Computed values

Q: What does HSE give for trigonal AlMn2O6 [P-31m] (remark: doubtful: the run may have ended in a false, metastable or unconverged electronic or spin state)?
A: The electronic density of states near the Fermi level (within about 0.2 eV) is 0.296 states/eV per atom.

Task: estimate the HSE03 result for monoclinic HfSe2TaTe2 [Cm].
Answer: theoretical bandgap energy 0.00 eV

Q: What does MS-PBEl give for the Hf_{Zr} defect (8-fold site) in hexagonal Pt3Zr5 [P63/mcm] (1 out of 20) (remark: doubtful: it includes the strain energy of another functional's geometry)?
A: The substitutional energy is -0.08 eV.

Task: estimate the r²SCAN result for the (100) face of triclinic AgO6V2 [P-1] (slab thickness = 13.8 Å) (remark: doubtful).
Answer: electron affinity (EA) 6.63 eV

Task: estimate the GGA-PBEsol result for the neutral Va_{Co} defect (site 4 of 4) in rhombohedral Co8TaTi3 [R3m] (relative to the pure elements, supercell of 36 atoms).
Answer: formation energy E_f 2.07 eV

Task: estimate the r²SCAN result for rhombohedral Au2CuGaSc4 [R-3m].
Answer: lattice constant a 4.730 Å, lattice parameter c 23.18 Å, ρ 7.842 g/cc, average nearest-neighbour interatomic distance 2.860 Å and smallest interatomic separation 2.849 Å

Task: estimate the PBEsol+DMFT result for orthorhombic GeNb2Ti [Cmcm].
Answer: largest persistent d-electron local moment in the paramagnet 0.125 μB, largest equal-time local magnetic moment of any d shell 1.752 μB and m*/m_band 1.143

Q: What does optPBE-vdW give for the (001) face of monoclinic O4RuZn [P2/c] (slab thickness = 7.5 Å) (remark: doubtful: the gap is so narrow that the bands may be crossed or inverted)?
A: The theoretical E_g^dir is 0.124 eV.